Calculated properties

Cu2Al2Si5Se6S4 in #5 by derived from HSE06, and from the study of doping limits (r2SCAN+rVV10, against HSE06's band edges) → doping-limit window width 0.86 eV
Rb2CuSb (rubidium copper antimonide) in #63 by HSE06 with spin-orbit coupling → calculated Eg 1.7 eV
CaSnF6 (calcium tin fluoride) in #148, (01-12) facet, against: Si by HSE06, as a correction to r2SCAN+rVV10 → ionization energy (HSE06) 11.74 eV, electron affinity χ calculated with HSE06 3.64 eV
RbKHf4Sb4ON in P4/mmm by DFT-r2SCAN → net magnetic moment μ 0.0 μB/atom
GdO in R-3m, (10-14) surface by r2SCAN+rVV10 → surface formation energy 0.9 J/m^2
HgIn2Se2S2 in #216 by r2SCAN+rVV10 → mean atomic volume 25 Å^3/atom
Ta2Te2O11 in #2 by DFT-r2SCAN → net magnetic moment μ 0.0 μB/atom
GeS in P63mc by optB86b-vdW → formation energy from the elements -0.3 eV atom⁻¹; vs lab value: GeS (Pnma): formation enthalpy = -69 kJ/mol (298 K)
ordered SbTe0.5Se2.5 in #63 by r2SCAN+rVV10 → crystallographic density Dx 5.01 g/cm^3, decomposition energy ΔEd (compound minus competing phases) 125 meV atom⁻¹, cohesive energy Ec 2.76 eV atom⁻¹, N(EF) 0.16 per eV per atom
CsInAs in Immm by r2SCAN+rVV10 → net magnetic moment μ 0.0 μB/atom
Al8O7Cl8 in #2 by DFT-HSE06 → calculated Eg 3.3 eV
ZnIn2SiP4 (1 1 0) surface in #7 by r2SCAN+rVV10 → surface formation energy 0.8 J/m^2
intermetallic MgHf3Zn2Al18 in #47 by DFT-r2SCAN → mean atomic volume 16 Å^3/atom
KBaLuH6 (potassium barium lutetium hydride) in #187 by r2SCAN+rVV10 → crystallographic density Dx 4.64 g/cm^3, decomposition energy ΔEd (compound minus competing phases) 41 meV atom⁻¹, cohesive energy Ec 2.98 eV atom⁻¹
Ba2Nb7O8F2 in #139 by DFT-r2SCAN → weighted surface energy of the Wulff shape 0.57 J/m^2, area fraction of the dominant facet family in the Wulff shape 66 %, flatness of the minimum-surface-energy crystal shape 4.08, degree of elongation of the equilibrium particle shape 1, sphericity Ψ of the equilibrium particle shape 0.65, formation energy of a 5 nm nanoparticle -2.474 eV atom⁻¹
Sc3Ge6SbTe12 in P-1 by r2SCAN+rVV10 → mean atomic volume 29 Å^3/atom
CaNiO2 (calcium nickel oxide) in #166 by r2SCAN+U → mean atomic volume 11 Å^3/atom
Cu16Cd8Sn7MoTe24Se8 in #8 by r2SCAN+rVV10 → bulk elastic modulus 55 GPa
Cu2MgSnSe4 (copper magnesium tin selenide) in #121 by r2SCAN+rVV10 → bulk elastic modulus 62 GPa
CuGeSi3As3 in #31 by DFT-r2SCAN → bulk elastic modulus 81 GPa
OsSeS in #198 by the study of doping limits (r2SCAN, against HSE06's band edges) → p-type Fermi-level pinning energy above the valence-band maximum -0.31 eV, n-type doping limit below the conduction band minimum -1.51 eV
CaAg4PbBi2Cr16O56 in I4 by DFT-HSE06 → calculated Eg 1.7 eV
MgMnN2 (magnesium manganese nitride) in #62 by DFT-r2SCAN → maximum on-site magnetic moment 2.46 μ_B, μ0M 0.00 T, FM stabilisation energy against the most favourable competing order -27.4 meV per magnetic atom
ordered Ge0.25Si0.75 in #166 by r2SCAN+rVV10 → crystallographic density Dx 3.16 g/cm^3, decomposition energy ΔEd (compound minus competing phases) 7 meV atom⁻¹, cohesive energy Ec 4.62 eV atom⁻¹